First-principles data

With optB86b-vdW on r2SCAN geometries, we obtain for Ir migration by the interstitial mechanism in W [Pm-3n] (remark: not checked against measurements) a solution energy at the highest saddle (against bulk Ir) of 7.14 eV.

Calculations on Os migration by the interstitial mechanism in MoSi2 [I4/mmm] with PBEsol on r2SCAN geometries (remark: not checked against measurements; may not be converged with the cell's size) yield a solution energy at the highest saddle (against bulk Os) of 8.60 eV.

Calculations on migration of the Cd interstitial in hexagonal zirconium boride [P6/mmm] with optB86b-vdW on r2SCAN geometries (remark: not checked against measurements; may not be converged with the cell's size; a lower path may be missing) yield a solution energy at the highest saddle (against bulk Cd) of 15.37 eV.